CaLa2N4Th [#139] by r²SCAN → mn* parallel to the (001) plane 0.27 m0, effective mass of electrons along the crystallographic c axis 1.7 m0
CoISe [#59] by r2SCAN+rVV10 → Co 3d orbital occupancy per atom 7.8, occupied Co 3d band center relative to the Fermi level -1.71 eV, Se 4p orbital occupancy per atom 4.3, occupied Se 4p band center relative to the Fermi level -3.92 eV, I 5p orbital occupancy per atom 5.2, occupied I 5p band center relative to the Fermi level -2.79 eV
C18H16Ge [#15] by HSE06 → calculated bandgap energy 4.4 eV
IrTe2Br [R3m] by HSE06 → calculated direct gap Eg^dir 1.83 eV, calculated SOC-corrected band gap 0.50 eV, calculated lowest direct bandgap including spin-orbit interaction 1.42 eV
Ba8In2P [#12] by r²SCAN → atomic volume 54 Å³/atom
NiPd3Sb12 [#148] by r2SCAN+rVV10 → average QTAIM atomic volume of Ni 14.2 Å3, average QTAIM atomic volume of Pd 20.2 Å3, average QTAIM atomic volume of Sb 27.9 Å3
CuAu5In2 [Pbam] by r²SCAN → resistivity–mean free path product along the worst axis 11.9 ×10⁻¹⁶ Ω m²
Cr2O24P6SnTi3 [#1] by r2SCAN+U → density-of-states mass of conduction electrons 12 m0, conduction-band effective DOS at 300 K 1.1e+21 per cm³, energy separation to the next conduction band of the same spin 0.13 eV, E_CBM(opposite spin) − E_CBM 0.20 eV, m*_DOS,h 16 m0, effective density of states for holes at T = 300 K 1.6e+21 per cm³
AgIrMg2 [#123] by r²SCAN → bare plasma frequency ωpl 6.26 eV, root-mean-square Fermi velocity 9.10 ×10⁵ m/s, product of electrical resistivity ρ and carrier mean free path λ 11.7 ×10⁻¹⁶ Ω m², lowest free-carrier plasma energy 3.70 eV, largest principal value of ωp 7.21 eV, ρ0λ along the best axis 8.93 ×10⁻¹⁶ Ω m²
F7GeY [#14] by r²SCAN → modulus of rigidity (G) 42.5 GPa, Young's modulus of elasticity 104 GPa, ν 0.23, density ρ 4.18 g cm⁻³, K 62.6 GPa, Ranganathan–Ostoja-Starzewski anisotropy index 1.4
As2La6Se3Si [#12] by r2SCAN+rVV10 → lanthanum 5d density of states at the Fermi energy per eV per lanthanum atom 0.50, lanthanum 4f density of states at the Fermi energy per eV per lanthanum atom 0.074, silicon 3p density of states at the Fermi energy per eV per silicon atom 0.13, arsenic 4s density of states at the Fermi energy per eV per arsenic atom 0.001, arsenic 4p density of states at the Fermi energy per eV per arsenic atom 0.063, selenium 4p density of states at the Fermi energy per eV per selenium atom 0.052
Al4Pt13Y6 [#229] by r²SCAN → calculated bandgap energy 0.0 eV
Ag4MgSn2Sr [#166] by r²SCAN → N(EF) with SOC 0.26 per eV per atom
Au3Ca2Sn [#69] by r²SCAN → imaginary dielectric function ε2 (interband only) at 3 eV 9.3, imaginary dielectric function ε2 (interband only) at 5 eV 6.2
Gd2HfO5 [#62] by r²SCAN → E_hull 49 meV atom⁻¹, cohesive energy of the solid 7.31 eV/atom, density ρ 8.09 g cm⁻³, formation energy E_f calculated with spin–orbit coupling (SOC) -3.731 eV/atom
Bi3MgSc5 [#193] by r²SCAN → net magnetization 0.5 μB/atom